Calculated properties

## TaPtNiCu in I-4m2, (100) surface, 5.7 Å film
PBEsol results
N(E) within ~0.2 eV of E_F: 0.958 states/eV per atom

## GaNi2V in P4/mmm, (110) face, film thickness 5.6 Å
r2SCAN results
N(E) within ~0.2 eV of E_F: 0.941 states/eV per atom